Calculated properties

When UNa2TeO7 (space group Ama2) is calculated with r2SCAN, the strongest infrared line is 665 cm-1, the strongest infrared line's intensity is 1079 km/mol, the total infrared intensity is 8229 km/mol and the highest polar longitudinal frequency is 852 cm-1.
When NiMgSiO4 (space group Pnma) is calculated with r²SCAN+U and HSE06, the strongest infrared line is 860 cm-1, the strongest infrared line's intensity is 695 km/mol, the total infrared intensity is 4220 km/mol and the highest polar longitudinal frequency is 1065 cm-1.
We ran r²SCAN+U and HSE06 on NiTi2O2(PO4)2 (space group P21/c) and found that its strongest infrared line is 660 cm-1, its strongest infrared line's intensity is 3691 km/mol, its total infrared intensity is 20076 km/mol and its highest polar longitudinal frequency is 1232 cm-1.
We ran r²SCAN+U and HSE06 on 1:2 ordered perovskite Ta2NiSr3O9 and found that its strongest infrared line is 588 cm-1, its strongest infrared line's intensity is 2800 km/mol, its total infrared intensity is 15963 km/mol and its highest polar longitudinal frequency is 878 cm-1.